Calculated properties

formula & symmetry & method & absorption of a small sphere in water (400 to 700 nm) [μm²/μm³] & absorption of a small sphere in water (700 to 1350 nm) [μm²/μm³] \\
\hline
Ca2 In1 P1 Sb1 & P2$_{1}$/m, no. 11 & r2SCAN+rVV10 & 21 & 5.5 \\
Ca3 La1 Se4 & Cmmm, no. 65 & r2SCAN+rVV10 & 2.5 & 20 \\
Na3Ba7Pt2 & Cmmm & r2SCAN meta-GGA & 48 & 9.4 \\
Hg7 Rb2 & P$\bar{3}$m1, no. 164 & r2SCAN meta-GGA & 16 & 13 \\
Au1 Mg8 Rh2 & C2/m, no. 12 & r2SCAN meta-GGA & 18 & 4.8 \\
Au3 Pd4 Zn1 & I4/mmm, no. 139 & r2SCAN meta-GGA & 19 & 5.1 \\
MgNi4Al8 & I4/mmm & r2SCAN meta-GGA & 12 & 5.1 \\
Bi12 Ir4 Sr1 & Im$\bar{3}$, no. 204 & r2SCAN+rVV10 & 11 & 2.8 \\